Computed values

Within ωB97M-V//ωB97X-D3(BJ), the gas-phase dissociation WCl5(SMe)⁻ → WCl5 + SMe⁻ (remark: not checked against measurements; far from the other functionals) is found to have a dissociation energy at 0 K of 3.54 eV. aqueous [Cu(C2H5O7P2)(OH)(H2O)2]²⁻ (square pyramidal, doublet, ligand bound by 2 phosphoryl O, protonated at alcohol O and phosphoryl O; ligand, in any protonation state: 1-hydroxyethane-1,1-diphosphonate) was studied in B3LYP-D4/C-PCM with no outer waters, where its O-H bond length of the most positive H equals 0.971 Å, its zero-point energy equals 414.3 kJ/mol and its coordination number of Cu equals 5. Within ωB97M-V/C-PCM//B3LYP-D4, Ga(OH)2(H2O)–AsH2 + H2O (aqueous Ga–As cleavage, GaAs cluster model) (6 further explicit waters, in pure water, hydrolysis) (remark: this method missed its lab check; the metal has fewer neighbors than in many solids, so may react far more easily than its film; the metal may hold too few waters; ωB97M-V's barriers on metals are below measured ones) is found to have a Gibbs energy barrier at 25 °C (largest rise from the reactants or any minimum reached first) of 95.2 kJ/mol and a log10 of the Eyring rate per bond in s⁻¹ (25 °C, in pure water) of -3.9. Within r2SCAN+rVV10 with spin–orbit coupling, Te adatom on free-standing monolayer GaTe (remark: such values missed their lab check) is found to have a transition level above valence band (+1/0) of -0.11 eV, a transition level below conduction band (+1/0) of 1.82 eV, a transition level relative to the vacuum level (+1/0) of -5.52 eV, a transition level above valence band (0/-1) of 1.92 eV, a transition level below conduction band (0/-1) of -0.21 eV and a transition level relative to the vacuum level (0/-1) of -3.49 eV.